an intact Si–O bond close to the interface of SiO2 on Si0.5Ge0.5(001) strained to the Si lattice (0.6 Å into the Si0.5Ge0.5 from interface 1, total charge 0, reaction: Si-O + HF → Si-F + H-O) was studied in r²SCAN + transition-state theory with a kT/h prefactor (remark: one path at one site in one model; not checked against measurements), where its log10 of the ZPE-corrected forward rate constant in s⁻¹ at 125 °C equals 0.6, its log10 of the ZPE-corrected forward rate constant in s⁻¹ at 400 °C equals 5.8, its log10 of the ZPE-corrected reverse rate constant in s⁻¹ at 125 °C equals 8.3 and its log10 of the ZPE-corrected reverse rate constant in s⁻¹ at 400 °C equals 10.4.

Within HISS + transition-state theory with a kT/h prefactor, a normal Si-O bond in the near-interface region of SiO2 on the polar faces of 4H-SiC (1.7 Å into the amorphous SiO2 from interface 1, the Si face, (0001), of 4H-SiC against SiO2, total charge 0, reaction: among the atoms of Si-O + HF, a step that breaks F-H and forms Si-F and O-H) (remark: one path at one site in one model; a more direct path may be much lower; not checked against measurements) is found to have a log10 of the ZPE-corrected forward rate constant in s⁻¹ at 125 °C of -1.5 and a log10 of the ZPE-corrected forward rate constant in s⁻¹ at 400 °C of 4.6.